Calculated properties

Formula & Symmetry & Case & Functional & Result \\
\hline
tetragonal Pt2Ni2AgRu3 & I4mm & - & DFT-r2SCAN & DOS within ~0.2 eV of E_F 1.489 states/eV per atom \\
CuFeBi & P4/nmm & +1.6% uniaxial strain along [001] & DFT-HSE06 & DOS within ~0.2 eV of E_F 0.263 states/eV per atom; degree of spin polarisation around E_F 2.16 %; highest spin magnetic moment among all atomic sites 3.101 μ_B \\